First-principles data

Pb2Cu3Ag3 [Pmm2, orthorhombic] by DFT-LDA => electronic density of states near the Fermi level (within about 0.2 eV) 0.275 states/eV per atom
RuMoN2 [P3m1, trigonal], at 10 GPa by optB88-vdW => electronic density of states near the Fermi level (within about 0.2 eV) 0.633 states/eV per atom
SnGe [P63/mmc] by GGA-PBE => electronic density of states near the Fermi level (within about 0.2 eV) 0.509 states/eV per atom, mean Fermi velocity ⟨v_F⟩ 9.826 10⁵ m/s
Ni4FeMn3 [P4/mmm, tetragonal], -1% (001) biaxial strain by GGA-PBEsol => electronic density of states near the Fermi level (within about 0.2 eV) 0.825 states/eV per atom, near-E_F spin polarization -35.40 %, max. atomic spin moment m_s 3.381 μB, E(ε) − E(0) 0.490 meV atom⁻¹, avg. in-plane stress (+ = tension) -0.523 GPa
La2PtZn [P4/mmm] by GGA-PBE => electronic density of states near the Fermi level (within about 0.2 eV) 0.930 states/eV per atom, mean Fermi velocity ⟨v_F⟩ 3.843 10⁵ m/s
NbBiSr2O6 [P4/mmm, tetragonal] by DFT-LDA => electronic density of states near the Fermi level (within about 0.2 eV) 0.124 states/eV per atom
GaIn2As2Sb [P3m1, trigonal], under +5.4% shear between [1-100] and [0001] by DFT-LDA => electronic density of states near the Fermi level (within about 0.2 eV) 0.073 states/eV per atom
W6Ta [Fmmm, orthorhombic], -2% (010) biaxial strain by GGA-PBEsol => electronic density of states near the Fermi level (within about 0.2 eV) 0.400 states/eV per atom